Calculated properties

When Ba3Lu4O9 [R32] (+2% biaxial strain in the (0001) plane, other dimensions held) is calculated with r²SCAN, the mean in-plane stress, positive in tension is 5.382 GPa. We ran PBEsol on Zr3NbGa2C2 [P3m1] (on the lattice of Zr3NbAl2C2) and found that its resistivity from phonons at 300 K (in the basal plane) is 37.64 μΩ cm, its resistivity from phonons at 300 K (along c) is 72.80 μΩ cm, its electron-phonon coupling constant λ is 0.384 and its electrons' mean free path at 300 K is 6.563 nm. When intermetallic Ta2VPt [P4/mmm, #123] is calculated with r²SCAN, the resistivity times mean free path, ρλ (in the basal plane) is 8.142 10⁻¹⁶ Ω m² and the resistivity times mean free path, ρλ (along c) is 11.16 10⁻¹⁶ Ω m². When B3N2P [I-4m2, #119] is calculated with GAM, the lowest optical phonon at the zone centre (negative if imaginary) is 366.0 cm⁻¹, the mean electronic relative permittivity is 7.701 and the long-wavelength refractive index (mean over directions) is 2.775.